At the ωB97M-V//ωB97X-D3(BJ) level, the prereaction complex for the ligand exchange WO(CH₃)F₃(g) + Al(CH₃)₃(g) → WO(CH₃)₂F₂(g) + Al(CH₃)₂F(g) (singlet) (remark: not checked against measurements) shows an enthalpy at 298 K relative to the separated reactants of -34.0 kJ/mol.
At the G0W0@ωB97X-D3(BJ)//ωB97X-D3(BJ) level, gaseous GaH2Ph (name: dihydrido(phenyl)gallium) shows a binding energy of occupied level 1 (counted from the highest, with levels of like energy grouped) of 9.3 eV.
According to HSE06 hybrid DFT, a pair made of an O-site vacancy and an O-site vacancy (V_O–V_O) in baddeleyite-type HfO₂ (on the O site with 4 Hf neighbours at a mean 2.20 Å and the O site with 4 Hf neighbours at a mean 2.20 Å, net spin 0 μB at charge -2 and 1 μB at charge -3) (remark: the spin is unsure; the host also self-traps holes; such values missed their lab check) has an emission width at 0 K (hole capture at charge -3) of 0.42 eV.
At the HSE06 hybrid DFT level, Rh on Zr's site in monoclinic ZrO2 (P21/c) (remark: less sure for a partly filled d or f shell; a charge may not be stable; an unsure finite-size correction; the host's gap may be too narrow) shows a transition level above valence band (-3/-5) of 5.21 eV and a transition level below conduction band (-3/-5) of 0.08 eV.
At the r2SCAN meta-GGA level, an N dangling bond (backed by two Si) with Se in place of the N near the interface of Si4O5N2 on Si(001) (3.7 Å into the amorphous Si4O5N2 from interface 2) (remark: one site in one model; shallow levels aren't counted) shows a stable charge across the gap of Si of 0.00 e.
According to LAK on r2SCAN geometries, an In atom (bonded to 6 O; 3.58 Å from the defect) at interstitial H (charge -1; as H on metal; nearest metals In at 1.8 Å, In at 2.3 Å, In at 2.4 Å, In at 3.6 Å and In at 3.7 Å) in amorphous oxide of In and Zn in the atomic ratio 5:1 (remark: such values missed their lab check, which had only other elements; a learned potential made the glass; usually not the lowest form at this charge; includes a lasting rearrangement of the glass) has a quadrupole coupling C_Q of ¹¹⁵In of -156 MHz.
At the HSE06 on r2SCAN geometries level, an O atom (bonded to 2 Ga and 1 Zn; 2.91 Å from the defect) (the lower in coupling of 2 such) at an O vacancy with two H 3.4 and 5.8 Å away (charge +2; as one H on metal and a hydroxyl; the missing O was bonded to 2 Ga and 1 Zn; the metals nearest to the vacant site are Ga at 1.7 Å, Ga at 2.0 Å, Zn at 2.2 Å, Ga at 3.3 Å and Zn at 3.4 Å) in amorphous oxide of Ga and Zn in the atomic ratio 2:1 (remark: such values missed their lab check; a learned potential made the glass; includes a lasting rearrangement of the glass) shows a quadrupole coupling C_Q of ¹⁷O of 5.08 MHz.
According to r2SCAN meta-GGA, one impact of a neutral 35 eV Ar atom on unpassivated a-InGaZnO₄ (incident along the normal, on a line that passes 0.86 Å from O 2.0 Å below the top and 1.02 Å from Zn 2.0 Å below the top, slab at 0 K, at the moment of the greatest force on the projectile) (remark: not checked against measurements; one trajectory, not a mean; a learned potential made the glass) has a potential energy (relative to the slab at rest and the projectile far away) of 19.07 eV.
According to LAK on r2SCAN geometries, an O atom (neighbours Ga at 1.84 Å (which has 4 O), In at 2.19 Å (5 O), In at 2.44 Å (5 O), In at 2.44 Å (6 O); 2.33 Å from the defect) at an O vacancy (charge 0; the missing O was bonded to 2 In and 2 Ga; nearest metals Ga at 1.6 Å, In at 2.1 Å, Ga at 2.2 Å, In at 2.4 Å and Ga at 3.4 Å) in amorphous oxide of In and Ga in the atomic ratio 2:1 (remark: such values missed their lab check; a learned potential made the glass; the structure isn't a minimum in HSE06; the sign means little, as η is near 1) has a quadrupole coupling C_Q of ¹⁷O of -2.58 MHz and a field-gradient asymmetry η of 0.98.
At the HSE06 hybrid DFT level, Ge on Si's site next to O on C's site in 4H-SiC (P63mc) (4H polytype, charge +1, spin 1/2, on the hexagonal site of C and the quasi-cubic site of Si, about Cs symmetry, nucleus: Si with 4 C at 1.87 to 1.89 Å, 2.96 Å from the atom with the most spin, mean of 2 alike) (remark: the isotropic part lacks core polarization) shows a principal ²⁹Si hyperfine value (smallest in size) of -31.2 MHz, a principal ²⁹Si hyperfine value (middle in size) of -32.1 MHz and a principal ²⁹Si hyperfine value (largest in size) of -37.2 MHz.
At the GGA-PBEsol level, a free-standing wire, 1.91 nm across and running along [110], of CoAl (No. 221) (102 atoms per repeat, as Al51Co51, 300 K, current along the wire) (remark: not checked against measurements; the k-mesh may miscount a channel) shows a ballistic conductance of 12.1 G₀, a ballistic conductance per cross-sectional area of 0.327 ×10¹⁵ S/m², a ratio to the bulk's ballistic conductance per area of 0.749, a ratio to the bulk's conductivity (at the same constant relaxation time) of 0.297 and a share of the ballistic conductance in the majority spin channel of 50 %.
According to HSE06 on r2SCAN geometries, an O atom (bonded to 1 In and 3 Zn; 3.73 Å from the defect) at an O vacancy (charge 0; the missing O was bonded to 2 In and 1 Zn; nearest metals In at 1.6 Å, Zn at 1.6 Å, In at 2.1 Å, Zn at 2.9 Å and Zn at 3.2 Å) in amorphous oxide of In and Zn in the atomic ratio 1:2 (remark: such values missed their lab check; a learned potential made the glass) has a quadrupole coupling C_Q of ¹⁷O of 2.92 MHz.
According to HSE06 hybrid DFT, B on Ga's site next to Li on Ga's site in wurtzite GaN (P63mc) (charge -1, spin 1/2, about C1 symmetry, nucleus: N with 1 B at 1.61 Å and 2 Ga at 2.01 to 2.02 Å, with the most spin) has a principal ¹⁴N hyperfine value (smallest in size) of -4.46 MHz, a principal ¹⁴N hyperfine value (middle in size) of -5.45 MHz, a principal ¹⁴N hyperfine value (largest in size) of 109 MHz and a core-polarization part of the isotropic ¹⁴N hyperfine coupling of -38.7 MHz.
At the r2SCAN+rVV10 level, the reaction Ge-Se + HF → Ge-F + H-Se of one molecule with one Ge-Se bond in amorphous-phase GeSe₂ (at one 2.44 Å bond picked for a low transition state, with the attacked Ge bonded to 2 Se, and the leaving Se to 2 Ge at an angle of 94° to the bond) (remark: not checked against measurements; a learned potential made the glass) shows an energy of the molecule beside the bond before it reacts (relative to the free gas and the empty glass) of -0.40 eV.
According to r2SCAN meta-GGA, an extra H₂O molecule, whole or dissociated into two OH groups, in amorphous In-Ga oxide (In:Ga = 1:5) (at a site beside a void where it rests at charge 0 as two hydroxyls, with O bonded to Ga at 1.92 Å, In at 2.15 Å, and O bonded to Ga at 1.95 Å, In at 2.18 Å, Fermi level at the conduction band minimum, against water vapour) (remark: a learned potential made the glass; not checked against measurements, and a related check on crystals missed; without dispersion; one site in one model; includes a lasting rearrangement of the glass) has a formation energy (charge 0) of -1.00 eV.
According to RPBE at r2SCAN's lattice, a pair made of a Te-for-As substitution and a C-for-As substitution (Te_As–C_As) in zinc-blende AlAs (No. 216) (charge 0, Cs symmetry, local vibrational mode: the highest of 13 found about its light atoms, mainly a stretch of Al-C) (remark: further local modes may be missing) has a harmonic wavenumber (64-site cell, one k-point) of 639 cm-1.
According to PBEsol on HSE06 geometries, a Ge dangling bond (backed by two Si and one Ge) (charge 0; spin moment 1 μB; 1.4 Å into the Si0.75Ge0.25 from the interface; nearest its centre are Ge at 0.0 Å, Si at 2.4 Å and Si at 2.4 Å) in a stack of SiO₂/relaxed Si₀.₇₅Ge₀.₂₅(001) (remark: atoms' shifts narrowly missed their lab check; one small model of the interface; the alloy is an ordered stand-in) has an initial-state Ge 2p binding-energy shift caused by the defect (one atom 0.0 Å from the defect's centre) of 0.09 eV, an initial-state Si 2p binding-energy shift caused by the defect (one atom 2.4 Å from the defect's centre, the lower in value of 2 sorts there) of 0.00 eV, an initial-state Si 2p binding-energy shift caused by the defect (one atom 2.4 Å from the defect's centre, the higher in value of 2 sorts there) of 0.08 eV, an initial-state Ge 2p binding-energy shift caused by the defect (one atom 2.4 Å from the defect's centre) of 0.04 eV, an initial-state O 1s binding-energy shift caused by the defect (one atom 3.0 Å from the defect's centre) of 0.01 eV and an initial-state O 1s binding-energy shift caused by the defect (one atom 3.1 Å from the defect's centre) of 0.02 eV.
At the r2SCAN+rVV10 level, the Ru_Co substitutional defect at the coincidence interface of CoSi₂(111) terminated by Si and two graphene layers (substituting for Co 2.4 Å from the interface plane, one solute atom per 1.10 nm², matched at 3:7 surface cells, rotated by 10.9°, graphene strained by 0.1% and 0.1%) (remark: not checked against measurements; an idealized interface, with no sites tried inside the graphene) shows a segregation energy from a substitutional site in bulk CoSi2 (negative if bound) of -0.50 eV.
At the TASK on r2SCAN+rVV10 geometries level, 2H-MoTe2 (P63/mmc) with Sb on 2.08% of the Te sites (5.4×10²⁰ cm⁻³) (bulk layered crystal, periodic array of neutral dopants, at the undoped r2SCAN+rVV10 lattice, no spin-orbit coupling) (remark: not checked against measurements) shows a number of free holes per dopant of 1.
According to r2SCAN-D4/SMD//B3LYP-D4 with 12 explicit outer waters, the substitution of C₃H₄N₂ for H₂O in aqueous [Cu(C₃H₄N₂)₂(H₂O)₃]²⁺ to form [Cu(C₃H₄N₂)₃(H₂O)₂]²⁺ (ligand, in any protonation state: imidazole) (remark: the same calculation in ωB97M-V/SMD missed its lab check; the method's mean absolute error on like measurements is 2.9 log units) has a log10 of the binding constant at 25 °C of 3.6.
According to optB88-vdW//rev-vdW-DF2, IrH(PF₃)₄(ads) → IrH(PF₃)₃(ads) + PF₃(ads) on O-covered Ir(111), initial O coverage 5.0 atoms nm⁻² (1.61 nm² cell) (remark: the same calculation in rev-vdW-DF2 missed its lab check on clean surfaces' barriers; any barrier to entering the layer is left out; the saddle is mainly another motion than the bond's breaking) has an energy of the transition state relative to the gas-phase reactant of -0.06 eV.
According to transition-state theory on RPBE with PBEsol's prefactor, a single Ni adatom at a B step (with a triangular microfacet) of Pd(111) (remark: the same calculation in r2SCAN+rVV10 missed its lab check on barriers; the slab's magnetism may be an artefact; the prefactor is assumed, and may be tenfold off) has a rate per path of descending the step by exchange (25 °C) of 9.3e+08 s⁻¹, a rate per path of descending the step by exchange (100 °C) of 4.6e+09 s⁻¹, a rate per path of descending the step by exchange (250 °C) of 2.9e+10 s⁻¹ and a rate per path of descending the step by exchange (400 °C) of 7.9e+10 s⁻¹.
At the HSE06-D3(BJ)//r2SCAN+rVV10 level, the reaction Y(HCOO)2* + F* → Y vacancy + YF(HCOO)2(g) at a top Y atom (originally bonded to 8 F) on (010) facet of YF₃ (1.66 nm² cell) (remark: not checked against measurements) shows a desorption energy of the etch product of 5.67 eV.
According to HSE06 hybrid DFT, a vacancy of Sn in rutile SnO2 (P42/mnm) (net spin 1 μB at charge -1 and 2 μB at charge -2, in a metastable form at charge -1) (remark: may be a broken-symmetry spin state; one charge is never the lowest (negative U); the carrier changes its orbital on the way; from an extrapolated curve; such barriers missed their lab check, and real ones can be far lower) has a classical capture barrier from the configuration-coordinate curves (hole capture at charge -2) of 0.13 eV.
At the LAK on r2SCAN geometries level, an O atom (bonded to 2 Ga and 1 Zn; 3.50 Å from the defect) at an O vacancy with one H 2.2 Å away (charge -1; as H on metal; the missing O was bonded to 1 Ga and 3 Zn; the metals nearest to the vacant site are Zn at 1.5 Å, Zn at 1.9 Å, Zn at 2.1 Å, Ga at 2.3 Å and Ga at 3.4 Å) in amorphous Ga-Zn oxide (Ga:Zn = 1:1) (remark: such values missed their lab check; a learned potential made the glass; the structure isn't a minimum in HSE06; metals trap two of the electrons) shows a quadrupole coupling C_Q of ¹⁷O of 5.44 MHz.
According to GGA-PBEsol, the band of the C-C stretch of CH3 bonded to C (mixed with the rock of CH3 bonded to C; one mode per cell) at the reacting site after the step O-H* + Ru(EtCp)2 → O-Ru(EtCp)* + EtCpH on hydroxylated α-Al₂O₃(0001) slab bearing 15.3 bridging OH per square nanometer of surface (1.4 nm² cell) (remark: such values missed their lab check in r2SCAN+rVV10; the product may have lower forms) has a harmonic wavenumber of 957 cm-1.
According to harmonic transition-state theory on optB88-vdW//rev-vdW-DF2, *BH₂N(C(CH₃)(NCH₃))(CH₃) → *BHN(C(CH₃)(NCH₃))(CH₃) + *H over Cu(111) (remark: the same calculation in rev-vdW-DF2 missed its lab check on barriers; a lower, chelated state may have been missed) has a log10 of the forward rate constant in s⁻¹ (200 °C) of 5.9, a log10 of the forward rate constant in s⁻¹ (300 °C) of 7.3 and a log10 of the forward rate constant in s⁻¹ (400 °C) of 8.2.
According to PBE0-D3(BJ)//ωB97X-D3(BJ), gaseous Mo(CO)3 (name: tricarbonylmolybdenum) has an adiabatic electron affinity of 1.28 eV.
At the RPBE//r2SCAN+rVV10 level, the etch step (*Ge)(*GeH)2Ge• + NF3(g) → (*Ge)(*GeH)2GeF + NF2(g) (the dangling bond taking F from NF3) on slab of Ge(110) whose top-layer atoms are each capped with one H (1.36 nm² cell) (remark: r2SCAN+rVV10 missed its lab check on barriers; semilocal DFT tends to lower or remove radicals' barriers) shows an activation barrier (from the adsorbed state) of 0.14 eV, a transition-state energy (relative to the separated reactants) of 0.22 eV, a reverse barrier (from the adsorbed products) of 2.23 eV and an overall barrier (largest rise from any state to a later one, desorption included) of 0.22 eV.
At the TASK level, interstitial H near the interface of SiO₂ on Si₀.₅Ge₀.₅(001) strained to Si (0.6 Å into the amorphous SiO2 from interface 1, bonded to 2 Si at charge +1, bonded to 1 Si at charge -1) (remark: one site in one model; shallow levels aren't counted; its rebonding leaves an atom further out short of a bond) shows a stable charge across the gap of Si0.5Ge0.5 of -1 e.
According to ωB97M-V/SMD//B3LYP-D4, GaCl₂(H₂O)-PH₂ (GaP cluster model), second intermediate of Ga-P bond oxidation by H₂O₂ in aqueous solution (3 further explicit waters, etchant at 1 mol/L, multistep oxidation; at this point: with the bond whole and a new group other than water on the metal) has a Ga-P Wiberg bond order (bond to the leaving group) of 0.55, an intrinsic atomic orbital charge on the central Ga of 0.88 e and an intrinsic atomic orbital charge on the leaving P of 0.29 e.
According to r2SCAN meta-GGA, N on Si's site with added H near the interface of nitrided SiO2 on Si(001) (2.6 Å into the Si from interface 1) (remark: one site in one model; includes a wider rearrangement of the stack; the passivant doesn't stay bonded at the defect; not checked against measurements) has a binding energy (positive if bound) relative to interstitial H 8.6 Å into the Si (Fermi level at the VBM of Si) of 2.65 eV and a binding energy (positive if bound) relative to interstitial H 8.6 Å into the Si (Fermi level at mid-gap of Si) of 2.70 eV.